First-principles data

formula & symmetry & system & method & result \\
\hline
Ba2Ga3Al4Ge & P-4m2, tetragonal & Bi_Ge center, 1 out of 4 & v2-sregTM & near-Fermi-level density of states (DOS, window half-width ≈ 0.4 eV) 0.270 states/eV per atom \\
MgPtAl & Pnma, orthorhombic & V_Mg^0 center, 24-atom simulation cell, with respect to the elemental phases & r²SCAN & formation enthalpy 2.24 eV \\
Zr2Ta3Ge4 & P21/c & Sc substituting for Ta (14-fold site), 1 in 12 & r²SCAN & near-Fermi-level density of states (DOS, window half-width ≈ 0.4 eV) 0.295 states/eV per atom \\
MgCoGa2 & P2_1/c, monoclinic & (010) surface plane, 10.7 Å slab & r²SCAN & WF 4.61 eV \\